Al1 La1 Ni1 (P6̄2m), (112̄1) slab, non-spin-polarized by r²SCAN → surface energy 1.11 J/m2
Be1 Os2 Si1 (Fm3̄m), H in an interstitial position (Hᵢ) by r²SCAN → binding energy of one added H atom -1.00 eV, volume that one added H atom takes up 3.1 Å³, change of the cell's net moment with one H atom added 0.00 μB
AuCu3-type UAl₃ by r²SCAN → magnetic moment 0.00 μB/atom
N3 Rb1 (R3̄m) by r²SCAN → calculated least direct gap 4.71 eV
N2 O1 Zn2 Zr1 (R3m) by HSE06+D3 → formation energy -1.23 eV/atom
Ge2 In1 Na1 O6 (C2/c) by r²SCAN → magnetic moment 0.00 μB/atom
Gd3 Ge1 Pd2 Sc3 (P6̄2m) by GGA-PBE → density 6.99 g/cm³, energy above competing phases 75 meV/atom, cohesive energy 4.43 eV/atom, states at Fermi level 1.31 per eV per atom
F5 Pb2 Rb1 (I4/mcm) by r²SCAN → formation energy -2.59 eV/atom
Br1 Na3 O1 (Pm3̄m) by r²SCAN → magnetic moment 0.00 μB/atom
Br2 Cs2 I2 Yb1 (I4/mmm), (101) slab by r2SCAN+rVV10 (remark: perhaps lowered by a distortion) → surface energy 0.22 J/m2
As2 Co2 Ti1 V1 (P4̄m2) by r²SCAN → density 7.16 g/cm³, cohesive energy 4.70 eV/atom, states at Fermi level 0.301 per eV per atom
lithium-doped CuGaSe₂ with a dopant concentration of 10^19 cm⁻³, grown at 700 °C with anion and copper shares of 1 and 1 respectively by VASP (PBEsol) (remark: a lower limit) → log10 of the solubility per cm³ 21.50
Cd2 H1 O5 P1 (P1̄), gap: HSE06, wavelength: 589, thickness: 500 by r2SCAN+rVV10 with independent particles and HSE06's gap, at 589 nm → refractive index at 589 nm, if that lies below the direct gap 1.72, birefringence at 589 nm, if that lies below the direct gap 0.040
Bi1 Cl1 O2 Zn1 (P4/nmm) by r2SCAN+D4 → magnetic moment 0.02 μB/atom
LuSc3N4 (R-3m) by HSE → calculated band gap 0.86 eV
NpIrP (I41md) by r²SCAN → magnetic moment 0.00 μB/atom
Bi1 Cu1 Te2 (P3̄m1) by r2SCAN+rVV10 → magnetic moment 0.00 μB/atom
Ca3IrO (Pm-3m), (100) surface by r²SCAN → surface energy 0.80 J/m2
WS2, doped with 10^20.35 cm⁻³ Ta, grown at 900 °C with anion share 0.85 by our DFT code (r2SCAN) → log10 of the holes per cm³ 20.35, supersaturation -0.214 eV
Bi1 Pt2 Sb1 (P6̄m2) by r²SCAN → volume 22.0 Å³/atom
Al1 Be1 F7 Zn1 (P2₁/m) by r²SCAN → formation energy -3.34 eV/atom
Au1 Na1 Sn1 (Pnma) by r²SCAN → formation energy -0.39 eV/atom
dimerized H₃C–Si(O)–Si–OH surface strained by −2% by GGA-PBE → strain and crowding energy 1.21 eV per dimer, ionisation energy 4.15 eV
Br6 Na2 Zr1 (R3̄) by rev-vdW-DF2 → volume 30.3 Å³/atom